Calculated properties

| formula | case | method | remark | binding energy with an adjacent copper vacancy, positive when binding is favorable [eV] | energy barrier for hopping into an adjacent Cu vacancy [eV] |
|---|---|---|---|---|---|
| In on Cu's site in amorphous Cu50Ta50 | mean over sites | RPBE on r2SCAN geometries | not checked against measurements; a learned potential made the glass; only 1 site gave a value; sites were chosen for an easy hop of the host's atom | -0.07 | 0.66 |